Relaxed structures from a DFT study of In on Hf's site in HfZrO4 (P-1)

They can include metastable forms and reference structures, such as a clean host or a free molecule. Learned potentials proposed many of the starting structures, and made any amorphous part.

A periodic cell (Hf11InO48Zr12, charge +1), relaxed in r2SCAN with forces of up to 0.27 eV/Å left:
72
Lattice="-6.0065 5.1987 -5.2178 -6.0416 -5.2094 -5.2139 -3.3502 0.0228 10.493" pbc="T T T"
O -8.572 -0.897 -7.015
O -9.131 1.757 -6.841
Zr -10.394 0.052 -6.695
Hf -7.392 -2.413 -6.274
O -10.973 -1.337 -5.288
O -6.352 -3.947 -5.118
O -11.211 1.264 -5.081
O -6.277 1.313 -5.112
O -8.17 3.344 -4.544
O -8.147 -1.759 -4.377
Hf -9.85 -2.845 -4.098
Hf -9.896 2.456 -3.967
Zr -6.957 -0.213 -3.695
Zr -12.062 -0.242 -3.641
O -8.698 0.875 -3.468
O -10.48 -1.36 -2.686
O -5.314 3.856 -2.735
O -5.39 -1.312 -2.646
O -5.869 -3.946 -2.454
O -5.841 1.363 -2.495
O -10.974 1.358 -2.412
O -7.66 4.248 -1.852
O -12.806 -0.935 -1.795
O -7.683 -0.902 -1.778
O -2.46 -0.812 -1.774
Zr -9.388 0.198 -1.481
Zr -4.238 0.21 -1.499
Zr -14.484 0.262 -1.429
Hf -6.451 -2.385 -1.079
Hf -6.502 2.764 -1.067
O -8.193 1.711 -0.777
O -3.082 1.755 -0.78
O -8.135 -3.521 -0.748
O -10.024 -1.289 -0.067
O -4.866 -1.311 -0.059
O -5.39 1.252 0.134
O -10.48 1.265 0.198
O -7.202 -1.736 0.804
O -12.409 -1.595 0.843
O -7.234 3.498 0.8
Hf -8.913 -2.816 1.128
Hf -8.917 2.397 1.126
Zr -0.945 -0.235 1.475
Zr -11.07 -0.246 1.601
Zr -6.048 -0.214 1.556
O -2.667 0.822 1.794
O -7.723 0.904 1.847
O -7.715 -4.268 1.889
O -12.601 1.256 2.257
O -9.573 -1.33 2.527
O -9.536 3.87 2.543
O -4.466 -1.345 2.584
O -10.033 -3.803 2.784
O -9.988 1.37 2.782
O -4.929 1.353 2.782
O -6.804 -0.95 3.438
Zr -8.456 0.234 3.778
Zr -3.334 0.224 3.756
Hf -10.603 2.881 4.105
Hf -5.562 2.831 4.184
Hf -5.595 -2.377 4.252
O -7.249 1.722 4.514
O -7.196 -3.616 4.631
O -3.977 -1.271 5.149
O -9.224 -1.203 5.142
O -9.13 3.95 5.159
O -4.451 1.313 5.385
O -6.303 -1.612 6.048
In -8.104 -2.692 6.381
Hf -8.037 2.397 6.36
Zr -5.13 -0.17 6.788
O -6.845 0.957 7.11

A periodic cell (Hf11InO48Zr12, charge +3), relaxed in r2SCAN with forces of up to 0.36 eV/Å left:
72
Lattice="-6.0065 5.1987 -5.2178 -6.0416 -5.2094 -5.2139 -3.3502 0.0228 10.493" pbc="T T T"
O -8.603 -0.81 -7.178
Zr -10.331 0.124 -6.585
Hf -7.42 -2.356 -6.337
Hf -7.292 2.706 -6.308
O -9.039 1.646 -6.033
O -10.989 -1.294 -5.277
O -6.328 -3.908 -5.155
O -6.252 1.293 -5.115
O -11.376 1.291 -5.031
O -8.174 3.633 -4.624
O -8.221 -1.628 -4.529
Hf -9.783 2.415 -4.186
Hf -9.838 -2.815 -4.109
In -4.866 -2.67 -4.027
Zr -6.983 -0.197 -3.72
Zr -12.084 -0.2 -3.62
O -8.584 1.001 -3.362
O -10.492 -1.352 -2.702
O -5.288 3.89 -2.72
O -5.463 -1.247 -2.645
O -10.899 1.359 -2.488
O -5.834 1.406 -2.48
O -5.693 -3.882 -2.433
O -2.761 -1.203 -2.059
O -7.669 4.268 -1.875
O -7.736 -0.959 -1.83
O -12.764 -0.863 -1.709
Zr -9.338 0.215 -1.494
Zr -4.37 0.269 -1.517
Zr -14.481 0.191 -1.343
Hf -6.514 2.833 -1.056
Hf -6.466 -2.371 -1.038
O -3.046 1.682 -0.821
O -8.09 -3.547 -0.672
O -8.182 1.735 -0.712
O -10.006 -1.255 -0.076
O -4.914 -1.247 -0.098
O -10.489 1.335 0.156
O -5.39 1.303 0.151
O -13.062 0.663 0.573
O -7.22 -1.673 0.824
O -7.295 3.578 0.816
O -12.294 -1.799 0.883
Hf -8.878 -2.793 1.157
Hf -8.916 2.398 1.174
Zr -11.077 -0.25 1.463
Zr -0.878 -0.205 1.487
Zr -6.006 -0.193 1.557
O -7.71 0.907 1.88
O -2.536 1.008 1.877
O -7.709 -4.185 2.049
O -9.578 -1.359 2.533
O -4.38 -1.332 2.496
O -9.567 3.91 2.633
O -10.04 1.32 2.748
O -10.11 -3.86 2.787
O -4.904 1.341 2.768
O -6.734 -0.994 3.566
Zr -3.29 0.279 3.72
Zr -8.445 0.217 3.769
Hf -5.349 -2.384 4.035
Hf -5.553 2.815 4.169
O -7.259 1.73 4.471
O -7.078 -3.404 4.756
O -9.199 -1.225 5.14
O -4.126 -1.234 5.198
O -9.115 3.887 5.191
O -4.408 1.338 5.366
Hf -8.007 2.417 6.365
Zr -5.037 -0.035 6.796
O -6.88 0.816 7.04
O -6.165 -1.903 7.12

A periodic cell (Hf23InO96Zr24, charge +3), relaxed in r2SCAN with forces of up to 0.12 eV/Å left:
144
Lattice="4.2063 -10.4216 -5.2528 -4.2767 -10.3946 5.2606 -6.9153 -0.0147 -10.4522" pbc="T T T"
Zr -3.608 -10.667 -14.181
O -2.368 -9.123 -12.913
O -4.318 -11.32 -12.262
O -4.399 -6.126 -12.249
Zr -0.982 -10.296 -11.853
Hf -3.192 -12.832 -11.547
Hf -3.17 -7.597 -11.526
O -4.87 -13.929 -11.246
O -4.834 -8.734 -11.246
O -6.792 -16.873 -10.563
O -6.722 -11.73 -10.557
O -6.716 -6.525 -10.552
O -1.612 -11.715 -10.535
O -6.709 -1.345 -10.544
O -2.047 -9.149 -10.297
O -3.899 -6.955 -9.659
O -3.913 -12.187 -9.639
Hf -5.644 -13.231 -9.368
Hf -5.592 -8.061 -9.407
Hf -0.483 -8.03 -9.392
Hf -5.602 -2.841 -9.353
In -5.831 -18.308 -9.253
Zr -7.965 -15.821 -8.924
Zr -2.642 -15.693 -8.924
Zr -7.867 -10.653 -8.92
Zr -2.712 -10.662 -8.903
Zr -7.829 -5.447 -8.915
Zr -2.696 -5.448 -8.93
O -4.476 -14.816 -8.673
O -3.792 -17.547 -8.611
O -4.416 -9.557 -8.645
O 0.72 -9.486 -8.649
O -4.43 -4.349 -8.642
O -6.197 -6.568 -7.963
O -1.13 -6.59 -7.969
O -6.432 -16.881 -7.858
O -6.278 -11.767 -7.949
O -1.124 -11.819 -7.942
O -6.197 -1.36 -7.937
O -6.698 -9.069 -7.757
O -1.662 -14.322 -7.702
O -6.786 -14.24 -7.707
O -1.618 -9.089 -7.708
O -6.739 -3.87 -7.694
O -3.721 -16.847 -7.297
O 1.67 -11.341 -7.072
O -8.567 -11.276 -6.977
O -3.435 -11.335 -7.005
O -3.432 -6.092 -7.013
O -8.549 -6.227 -6.883
Zr -5.123 -10.222 -6.755
Zr -5.319 -15.37 -6.741
Zr -0.04 -10.204 -6.742
Zr -5.111 -4.948 -6.745
Hf -7.17 -7.619 -6.442
Hf -7.441 -12.805 -6.287
Hf -2.255 -12.834 -6.279
Hf -2.248 -7.611 -6.312
O -3.952 -3.42 -6.052
O -3.993 -19.177 -6.039
O -3.945 -14.015 -6.024
O -9.142 -13.88 -5.989
O -4 -8.653 -6.024
O 1.155 -8.719 -6.015
O -8.884 -8.642 -5.702
O -5.866 -16.888 -5.321
O -0.713 -16.943 -5.327
O -5.815 -11.704 -5.338
O -0.697 -11.715 -5.326
O -5.951 -6.464 -5.28
O -0.702 -6.49 -5.34
O -1.168 -14.364 -5.098
O -6.326 -14.336 -5.102
O -6.277 -9.109 -5.116
O -1.175 -9.143 -5.103
O -6.229 -3.893 -5.092
O -1.179 -3.905 -5.129
O -8.848 -9.765 -4.674
O -3.119 -17.253 -4.599
O 2.087 -6.93 -4.464
O -3.018 -1.663 -4.494
O -8.123 -12.202 -4.368
O -3.037 -12.169 -4.434
O 2.101 -12.155 -4.424
O -3.04 -6.923 -4.419
Hf -4.722 -13.278 -4.128
Hf 0.401 -13.254 -4.118
Hf -4.705 -8.029 -4.099
Hf 0.397 -8.04 -4.133
Hf -4.647 -2.796 -4.114
Zr -6.873 -10.68 -3.789
Zr -1.849 -15.863 -3.707
Zr -1.814 -10.658 -3.708
Zr -1.808 -5.428 -3.711
O 1.585 -14.772 -3.392
O -3.557 -14.733 -3.388
O -3.542 -9.53 -3.415
O 1.613 -9.514 -3.408
O -3.552 -4.327 -3.402
O -0.264 -16.985 -2.719
O -5.373 -11.788 -2.739
O -0.235 -11.785 -2.719
O -5.402 -6.556 -2.657
O -0.246 -6.569 -2.727
O -0.754 -19.483 -2.49
O -5.882 -14.262 -2.481
O -0.741 -14.286 -2.481
O -5.851 -9.111 -2.504
O -0.725 -9.077 -2.493
O -0.75 -3.839 -2.498
O -7.726 -11.199 -1.92
O -2.618 -16.56 -1.845
O -2.555 -11.328 -1.811
O -2.541 -6.117 -1.785
Zr -4.303 -15.392 -1.49
Zr 0.825 -15.415 -1.497
Zr -4.239 -10.212 -1.502
Zr 0.849 -10.214 -1.522
Zr -4.229 -5.023 -1.459
Zr 0.832 -4.989 -1.504
Hf -1.425 -18.025 -1.082
Hf -6.516 -12.755 -1.104
Hf -1.38 -12.822 -1.072
Hf -6.445 -7.71 -1.052
Hf -1.356 -7.617 -1.072
Hf -1.366 -2.403 -1.071
O -3.088 -13.91 -0.753
O -3.058 -3.495 -0.753
O -3.053 -8.727 -0.732
O -4.953 -11.675 -0.096
O -0.347 -19.554 0.084
O -0.298 -14.328 0.132
O -0.262 -9.154 0.113
O -5.405 -9.122 0.136
O -0.266 -3.956 0.142
O -2.169 -12.1 0.811
O -2.112 -6.931 0.834
Hf -3.88 -13.204 1.11
Hf -3.81 -8.022 1.146
Zr -6.061 -10.604 1.576
O -2.716 -14.688 1.853
O -2.585 -9.424 1.983
O -4.454 -11.724 2.559
Zr -3.393 -10.226 3.813

A periodic cell (Hf11InO48Zr12, charge +3), relaxed in HSE06:
72
Lattice="-6.0065 5.1987 -5.2178 -6.0416 -5.2094 -5.2139 -3.3502 0.0228 10.493" pbc="T T T"
O -8.621 -0.796 -7.202
Zr -10.328 0.125 -6.583
Hf -7.424 -2.354 -6.345
Hf -7.291 2.707 -6.306
O -9.041 1.64 -6.023
O -10.99 -1.286 -5.278
O -6.32 -3.917 -5.157
O -6.251 1.282 -5.113
O -11.374 1.282 -5.029
O -8.169 3.643 -4.623
O -8.222 -1.608 -4.545
Hf -9.779 2.416 -4.181
Hf -9.834 -2.817 -4.107
In -4.886 -2.668 -4.031
Zr -6.987 -0.195 -3.717
Zr -12.087 -0.199 -3.614
O -8.573 1.004 -3.346
O -10.508 -1.341 -2.704
O -5.473 -1.236 -2.651
O -5.308 3.894 -2.714
O -10.889 1.349 -2.483
O -5.817 1.392 -2.475
O -5.669 -3.886 -2.435
O -2.774 -1.221 -2.102
O -7.687 4.261 -1.891
O -7.748 -0.964 -1.848
O -12.787 -0.876 -1.724
Zr -9.334 0.215 -1.497
Zr -4.36 0.268 -1.52
Zr -14.484 0.19 -1.345
Hf -6.511 2.837 -1.058
Hf -6.47 -2.37 -1.04
O -3.046 1.671 -0.812
O -8.087 -3.569 -0.66
O -8.173 1.714 -0.703
O -10.008 -1.247 -0.08
O -4.915 -1.24 -0.107
O -10.478 1.321 0.152
O -5.383 1.293 0.154
O -13.053 0.68 0.582
O -7.221 -1.654 0.814
O -7.298 3.599 0.806
O -12.278 -1.806 0.876
Hf -8.874 -2.796 1.159
Hf -8.914 2.395 1.173
Zr -11.082 -0.25 1.455
Zr -0.876 -0.208 1.49
Zr -6.011 -0.191 1.56
O -7.693 0.915 1.898
O -2.513 1.016 1.894
O -7.681 -4.164 2.083
O -9.594 -1.349 2.53
O -4.4 -1.322 2.491
O -9.575 3.923 2.634
O -10.033 1.318 2.744
O -10.096 -3.872 2.788
O -4.888 1.332 2.766
O -6.753 -0.995 3.547
Zr -3.287 0.277 3.713
Zr -8.445 0.215 3.761
Hf -5.371 -2.389 4.031
Hf -5.556 2.812 4.166
O -7.263 1.712 4.481
O -7.072 -3.437 4.808
O -9.198 -1.221 5.137
O -4.145 -1.236 5.193
O -9.115 3.897 5.194
O -4.397 1.321 5.365
Hf -8 2.415 6.37
Zr -5.035 -0.037 6.8
O -6.192 -1.865 7.11
O -6.855 0.831 7.068

A periodic cell (Hf11InO48Zr12, charge +3), relaxed in DD-RSH-CAM with forces of up to 0.26 eV/Å left:
72
Lattice="-6.0065 5.1987 -5.2178 -6.0416 -5.2094 -5.2139 -3.3502 0.0228 10.493" pbc="T T T"
O -8.629 -0.801 -7.215
Zr -10.326 0.123 -6.579
Hf -7.428 -2.356 -6.346
Hf -7.295 2.705 -6.304
O -9.035 1.628 -6.009
O -11 -1.286 -5.285
O -6.31 -3.919 -5.151
O -6.242 1.285 -5.109
O -11.363 1.279 -5.022
O -8.226 -1.599 -4.555
O -8.171 3.647 -4.633
Hf -9.777 2.415 -4.181
Hf -9.829 -2.817 -4.105
In -4.889 -2.668 -4.031
Zr -6.993 -0.194 -3.718
Zr -12.091 -0.2 -3.614
O -8.564 1.012 -3.333
O -10.524 -1.342 -2.711
O -5.485 -1.231 -2.66
O -5.323 3.9 -2.717
O -10.877 1.344 -2.475
O -5.803 1.392 -2.468
O -5.654 -3.884 -2.429
O -2.779 -1.226 -2.109
O -7.761 -0.976 -1.867
O -7.699 4.248 -1.904
O -12.799 -0.887 -1.736
Zr -9.33 0.214 -1.497
Zr -4.356 0.268 -1.52
Zr -14.482 0.187 -1.345
Hf -6.515 2.835 -1.059
Hf -6.473 -2.369 -1.044
O -3.042 1.665 -0.796
O -8.08 -3.578 -0.65
O -8.162 1.697 -0.688
O -10.021 -1.245 -0.087
O -4.924 -1.243 -0.115
O -10.466 1.32 0.155
O -5.369 1.289 0.161
O -13.046 0.701 0.596
O -7.229 -1.641 0.797
O -7.304 3.608 0.794
O -12.287 -1.791 0.859
Hf -8.867 -2.796 1.16
Hf -8.91 2.394 1.172
Zr -11.084 -0.252 1.45
Zr -0.881 -0.21 1.491
Zr -6.014 -0.191 1.557
O -7.683 0.925 1.915
O -2.505 1.02 1.908
O -7.675 -4.16 2.093
O -9.608 -1.35 2.521
O -4.417 -1.325 2.484
O -9.588 3.927 2.632
O -10.018 1.319 2.747
O -10.082 -3.876 2.794
O -4.873 1.326 2.774
O -6.76 -1.001 3.526
Zr -3.281 0.275 3.716
Zr -8.44 0.215 3.76
Hf -5.374 -2.391 4.028
Hf -5.56 2.81 4.167
O -7.253 1.692 4.5
O -7.074 -3.441 4.802
O -9.209 -1.22 5.132
O -4.158 -1.234 5.188
O -9.122 3.898 5.192
O -4.385 1.323 5.375
Hf -7.998 2.416 6.372
Zr -5.033 -0.031 6.804
O -6.205 -1.838 7.094
O -6.837 0.855 7.095
